We ran PBE0-D3(BJ)/SMD//B3LYP-D4 on the Ge-O bond-breaking step in wet etching of GeO2 (modeled by the Ge(OH)3-OGe(OH)3 cluster) by liquid water (1 additional explicit water molecule(s), neat water, associative pathway) (remark: this method missed its lab check; in ωB97M-V/SMD it lies below a neighboring minimum, so is no barrier from that side) and found that its ΔG_TS1 relative to the sum of the isolated reactants (Ge–O bond making, T = 25 °C) is 31.8 kJ/mol.

We ran LC-ωPBE-D3(BJ)/SMD//B3LYP-D4 on the breaking of the Ge-Si bond in a cluster model of SiGe, Ge(SiH3)(OH)F-SiH3, on reaction with HF in the aqueous phase (1 M etchant, 3 more waters treated explicitly, associative channel) (remark: this method missed its lab check; in ωB97M-V/SMD it lies below a neighboring minimum, so is no barrier from that side) and found that its Gibbs free energy of the first transition state (Ge-F bond formation and H transfer) relative to the separated reactants at 25 °C is 28.0 kJ/mol.